tetragonal MnSe (manganese selenide) [#119], under biaxial strain of +2% in the (110) plane, other dimensions fixed by MACE-MPA-0 (machine-learned potential) (remark: doubtful) → Γ-point frequency of the computational cell's topmost phonon branch 179.7 cm-1, E_strained − E_unstrained 5.890 meV/atom, mean in-plane stress (negative in compression) 1.730 GPa
LaBiAl2O6 [P42/mcm] by SevenNet-l3i5+D3(BJ) (machine-learned potential) → Γ-point frequency of the computational cell's topmost phonon branch 747.1 cm-1, relative energy vs. I-42m ordering 2.521 meV/atom
tetragonal Sb [#123] by MACE-MPA-0 (machine-learned potential) → Γ-point frequency of the computational cell's topmost phonon branch 44.43 cm-1
monoclinic Sc2O3 (scandium oxide) [#12], lattice fixed to that of In2O3 by r2SCAN → Γ-point frequency of the computational cell's topmost phonon branch 616.0 cm-1
orthorhombic Ge2N2O [#36] by PBE → Γ-point frequency of the computational cell's topmost phonon branch 856.2 cm-1
tetragonal Sr2HfSnO6 (strontium hafnium tin oxide) [#127] by SevenNet-l3i5+D3(BJ) (machine-learned potential) → Γ-point frequency of the computational cell's topmost phonon branch 806.0 cm-1, relative energy vs. I4/m ordering 4.813 meV/atom
orthorhombic Li2NbSe2 (lithium niobium selenide) [#42] by SevenNet-0 (machine-learned potential) → Γ-point frequency of the computational cell's topmost phonon branch 390.5 cm-1, energy relative to the P-4m2 ordering with 67% unlike pairs -115.0 meV/atom
LiSbSe2 [Cmme] by PBE → Γ-point frequency of the computational cell's topmost phonon branch 236.7 cm-1, relative energy vs. I41/amd ordering 12.55 meV/atom